Calculated properties

## Ca8Fe6HgO48Si16Zn [C2], gap: HSE06, wavelength: 589, thickness: 500
r²SCAN+U results
theoretical Kane energy parameter of the lowest vertical band-to-band transition: 0.00 eV